Simulation summary

[DFT (PBE)] D03 Fe3Si(110) surface, thickness t = 4.0 Å: surface formation energy = 2.20 J m⁻²
[r2SCAN+rVV10] cubic HgPt3(111) surface (Pm-3m, #221), thickness t = 11.6 Å (remark: doubtful: it includes the strain energy of another functional's geometry): surface formation energy = 1.47 J m⁻²
[MACE-MPA-0 (machine-learned potential)] Ba2SrSi6 (C2/m), (010) surface, 4.0 Å film: surface formation energy = 0.60 J m⁻²
[revPBE] fcc Ag(110) surface, thickness t = 8.5 Å (remark: doubtful: it includes the strain energy of another functional's geometry): surface formation energy = 0.70 J m⁻² [experiment: Ag (Fm-3m): mean surface energy 1.12 J/m² (solid at melting point)]
[MACE-MPA-0 (machine-learned potential)] RuNiSi2 (P21), (001) surface, 4.6 Å film: surface formation energy = 1.60 J m⁻²
[DFT (PBE)] monoclinic Al2CuAg(010) surface (Cm, #8), thickness t = 7.4 Å: surface formation energy = 0.86 J m⁻²
[PW91] orthorhombic TiTaSi2(100) surface (Cmmm, #65), thickness t = 7.1 Å (remark: doubtful: it includes the strain energy of another functional's geometry): surface formation energy = 1.91 J m⁻²
[DFT (PBE)] hexagonal AgAu(11-20) surface (P-6m2, #187), thickness t = 5.9 Å: surface formation energy = 0.90 J m⁻²
[MACE-MPA-0+D3(BJ) (machine-learned potential)] tetragonal CaSrPCl(110) surface (P4/mmm, #123), thickness t = 12.1 Å: surface formation energy = 0.51 J m⁻²
[PET-OMat-S (machine-learned potential)] cubic BiNa3(110) surface (Fm-3m, #225), thickness t = 5.4 Å: surface formation energy = 0.25 J m⁻²
[PW91] orthorhombic CuIrGe2(010) surface (Pnnm, #58), thickness t = 9.8 Å (remark: doubtful: it includes the strain energy of another functional's geometry): surface formation energy = 1.15 J m⁻²
[PET-OMAD-S (machine-learned potential)] orthorhombic Al2Cu(010) surface (Cmmm, #65), thickness t = 11.6 Å: surface formation energy = 1.20 J m⁻²
[DFT-LDA] cubic CuNi(110) surface (Pm-3m, #221), thickness t = 7.9 Å (remark: doubtful: it includes the strain energy of another functional's geometry): surface formation energy = 2.26 J m⁻²
[r2SCAN meta-GGA] face-centered cubic Rh(111) surface, thickness t = 4.4 Å: surface formation energy = 2.24 J m⁻²
[DFT (PBEsol)] orthorhombic FeMnB2(100) surface (Pmn21, #31), thickness t = 4.4 Å: surface formation energy = 3.56 J m⁻²
[DFT (PBE)] w-BN(11-20) surface (P63mc, #186), thickness t = 10.2 Å: surface formation energy = 2.17 J m⁻²
[DFT (PBEsol)] ZnSnAsP (Cc), (010) surface, 12.2 Å film: surface formation energy = 0.71 J m⁻²
[r2SCAN+D3(BJ)] orthorhombic Zn5S2Se2Te(100) surface (Imm2, #44), thickness t = 6.0 Å (remark: doubtful: it includes the strain energy of another functional's geometry): surface formation energy = 0.59 J m⁻²
[DFT (PBE)] CoAuAl3 (P3m1), (11-20) surface, 8.2 Å film (remark: doubtful: it includes the strain energy of another functional's geometry): surface formation energy = 1.37 J m⁻²
[DFT (PBEsol)] tetragonal NiCoCaAs2(100) surface (I-4m2, #119), thickness t = 6.0 Å: surface formation energy = 1.20 J m⁻²
[MACE-MPA-0 (machine-learned potential)] monoclinic Ge2SiC3(010) surface (Cm, #8), thickness t = 9.6 Å: surface formation energy = 0.87 J m⁻²
[DFT (PBEsol)] zinc-blende GaAs(110) surface (F-43m, #216), thickness t = 16.0 Å: surface formation energy = 0.69 J m⁻² [experiment: surface energy 0.76 J/m² ((110) face, fracture surface energy)]
[DFT-LDA] rhombohedral NbTaAg2O6(11-20) surface (R-3, #148), thickness t = 10.9 Å (remark: doubtful: it includes the strain energy of another functional's geometry): surface formation energy = 1.22 J m⁻²
[PET-OMAD-S (machine-learned potential)] tetragonal AgKTe(100) surface (P4/nmm, #129), thickness t = 11.8 Å: surface formation energy = 0.30 J m⁻²